Simulation summary

* single Cr atom adsorbed on Al(100): GGA-PBEsol (remark: the same calculation in r2SCAN+rVV10 missed its lab check on barriers) hopping diffusion barrier in the easiest direction 0.767 eV, barrier for exchange with a surface atom 0.139 eV
* isolated Pt adatom on Au(111) under 3% biaxial tensile strain: RPBE (remark: not checked against measurements) hopping diffusion barrier in the easiest direction 0.181 eV, barrier for exchange with a surface atom 0.379 eV